Computed values

SrScOsO6 (strontium scandium osmium oxide) [P312], 189Os Mössbauer spectroscopy by r2SCAN → osmium isomer shift δIS (rel. to Ir-189 source) -1.86 mm/s
AgOsF6 (silver osmium fluoride) [R-3], 189Os Mössbauer spectroscopy by r2SCAN → osmium isomer shift δIS (rel. to Ir-189 source) 0.33 mm/s
LiNbOsAl intermetallic [F-43m], 189Os Mössbauer spectroscopy by r2SCAN → osmium isomer shift δIS (rel. to Ir-189 source) -1.24 mm/s, eQV_zz(Os) 0.00 mm/s
NaSr3OsO6 [R-3c], 189Os Mössbauer spectrum by r2SCAN → osmium isomer shift δIS (rel. to Ir-189 source) -0.19 mm/s